DFT results

Hf2SSe2Te [Cm] by PBE+D3(BJ) -> theoretical band gap 0.0 eV
antimonselite (Sb2Se3), two-dimensional crystal, 2L by HSE06@PBE -> electron affinity 4.1 eV [experiment: Sb2Se3 (Pnma): electron affinity = 4.15 eV]
HfWTe8 [P422], (100) surface, 19.4 Å film by PW91 (remark: doubtful: it includes the strain energy of another functional's geometry) -> surface energy 0.1 J/m2
ScGe2SbTe5 [P3m1], Va(Sc)^{0}, 36-atom supercell, elemental reference states by MACE-MPA-0 (machine-learned potential) (remark: doubtful: it includes the strain energy of another functional's geometry) -> formation energy 3.6 eV
face-centered cubic Cu, (001) slab, t_film = 5.5 Å by SevenNet-0 (machine-learned potential) -> surface energy 1.4 J/m2 [experiment: Cu (fcc, Fm-3m): mean surface energy = 1.75 J/m²]
Ag6InSn [P4/mmm], Va(In)^{0}, periodic cell with 32 atoms by GGA-PBEsol -> mean outward shift of the defect site's first shell of neighbours -0.046 Å, largest shift of a host atom 0.124 Å
CsCl-type RuSi [Pm-3m], (110) slab, t_film = 10.4 Å by GGA-PBE -> surface energy 1.6 J/m2
B1 AgCl, (001) slab, t_film = 13.6 Å by r²SCAN -> ionization potential 5.6 eV [experiment: AgCl (Fm-3m): ionisation energy = 7.55 eV (UPS)]
BeZnO2 [I-42d], (110) slab, t_film = 9.1 Å by GGA-PBEsol -> ionization potential 6.4 eV
YScNb2O8 [P2] by GGA-PBEsol (remark: doubtful) -> lattice constant b 5.407 Å
TiSnS4 [Imma], (110) surface, 7.5 Å film by RPBE -> electron affinity 5.3 eV
Si2CGe [P3m1], (11-20) slab, t_film = 6.8 Å by r²SCAN -> ionization potential 4.6 eV
SrAl4 [I4/mmm] by AM05 -> density of states within about 0.4 eV of the Fermi level 0.295 states/eV per atom
BaCa2F6 [Immm] by GGA-PBE -> bulk modulus 67 GPa
SnSb2Te4 [R-3m], sheet, 1 layer by DFT-LDA (remark: doubtful: it includes the strain energy of another functional's geometry) -> formation energy -0.1 eV/atom
K2Pb3C3O9F2 [P63/mmc], two-dimensional crystal, 2L by PBE+D3(BJ) -> mean distance to the nearest neighbour 1.712 Å, height between the outermost atoms 21.14 Å, mean spacing of the layers 11.71 Å
Ce2ZrO6 [P-3m1], (10-10) slab, t_film = 6.6 Å by GGA-PBE -> ionization potential 5.7 eV
KH2OCl3 [Pc] by GGA-PBEsol (remark: doubtful) -> electron effective mass 2.30 m_e
Al4As3P [P63mc] by PET-OMat-S (machine-learned potential) -> formation energy -0.5 eV/atom
PdPtSn8 [C222], (100) slab, t_film = 6.4 Å by GGA-PBEsol -> mean distance to the nearest neighbour 2.740 Å, distance between the film's outermost nuclei 4.290 Å, shortest distance between two atoms 2.666 Å
Bi2NbVO8 [I-4m2] by LAK (remark: doubtful) -> electron effective mass 2.54 m_e
Lu2YN3 [Immm], (010) slab, t_film = 7.2 Å by PET-MAD-S 1.6+D3(BJ) (machine-learned potential) -> surface energy 1.6 J/m2
Mg2PCl [P3m1] by SevenNet-l3i5 (machine-learned potential) -> formation energy -1.1 eV/atom
brucite MgH2O2, two-dimensional crystal, 3L by PBE+D3 -> electron affinity 0.4 eV